Computed values

When a substrate-free layer, 0.62 nm thick, parallel to the (110) plane of cobalt monosilicide (No. 198) (12 layers, Si on both surfaces, cut plane 0.58 Å above the next Co/Si layer, 3.7 F per nm² as an ordered adlayer on the top surface) is calculated with PBEsol on rescaled r2SCAN geometries (remark: functionals differ widely on its moments), the maximum atomic magnetic moment is 0.37 Bohr magnetons, the minimum local magnetic moment (negative if antiparallel to the largest) is -0.02 Bohr magnetons and the sum of local magnetic moments per 17-atom cell is 0.73 Bohr magnetons.
When cleavage through a sheet of Cr on Mo sites in the (100) plane of Mo (Im-3m) (2.52 Cr per nm² or 1 per 4 primitive cells of the plane, neutral cell, cut between atomic planes 1.58 Å apart) is calculated with DFT-r2SCAN (remark: r2SCAN probably overstates the clean faces' magnetism), the maximum atomic moment m_max at a rigid cleavage opening of 0.25 Å is 2.13 Bohr magnetons, the maximum atomic moment m_max at a rigid cleavage opening of 0.45 Å is 2.53 Bohr magnetons, the maximum atomic moment m_max at a rigid cleavage opening of 0.65 Å is 2.76 Bohr magnetons, the maximum atomic moment m_max at a rigid cleavage opening of 0.9 Å is 2.94 Bohr magnetons, the maximum atomic moment m_max at a rigid cleavage opening of 1.4 Å is 3.11 Bohr magnetons and the largest site magnetic moment with the two halves moved rigidly far apart is 3.26 Bohr magnetons.